Computed values

compound  space group  theory  result
rhombohedral CrFe3O6  R32  HSE  net spin moment 0.00 μ_B/atom
triclinic Cl4O3S2  P-1  r²SCAN+D4  net spin moment 0.00 μ_B/atom
hexagonal CuKSe  P6_3/mmc  r²SCAN  enthalpy of formation -0.81 eV atom⁻¹
monoclinic KLiO6V2  C2/c  r²SCAN  energy gain on self-trapping of an excess electron 0.80 eV; depth of the electron polaron state below the conduction band minimum 1.83 eV
triclinic Lu2MgO12Zr4  P1  r²SCAN  net spin moment 0.00 μ_B/atom
monoclinic F4OReSr  C2/c  r²SCAN  V/N 16.2 Å^3/atom
BeBrCl  Cmc21  HSE06+D3  V/N 21.9 Å^3/atom
cubic Mn7O8  Fm-3m  r²SCAN+U  D_calc 5.01 g/cc; energy relative to competing phases 37 meV/atom
hexagonal C3Nb2STi2  P6_3/mmc  r²SCAN  net spin moment 0.00 μ_B/atom
BaThS6  Pm-3  r²SCAN  V/N 22.4 Å^3/atom
U9C3P2S4  P-3m1  r²SCAN  enthalpy of formation -1.15 eV atom⁻¹
Zr2TiO3  P-62m  r²SCAN  enthalpy of formation -2.83 eV atom⁻¹